Calculated properties

According to r2SCAN, orthorhombic Co3Mn2Si (space group Cmmm, orthorhombic) has a net transport spin polarization along the majority-spin direction of 75 %, a smallest principal plasma frequency of 2.66 eV, a largest plasma energy ħω_p along any direction of 3.21 eV, a ρλ of 19.0 10⁻¹⁶ Ω m², a (ρλ)_min (best transport axis) of 16.1 10⁻¹⁶ Ω m² and a product of bulk resistivity and mean free path along the least favourable axis of 21.5 10⁻¹⁶ Ω m². According to r2SCAN+rVV10, cubic Zr3SrN4 (space group Pm-3m, cubic) has a bulk modulus K of 216 GPa. At the r2SCAN+rVV10 level, monoclinic SmSb3Se6 (space group P2_1/m, monoclinic) shows a ρ of 5.85 g/cm^3 and a decomposition energy ΔEd (compound minus competing phases) of 8 meV per atom. At the r2SCAN level, tetragonal Au2Pd5Ta (space group I4/mmm, tetragonal) shows a volume of 15.8 A^3/atom.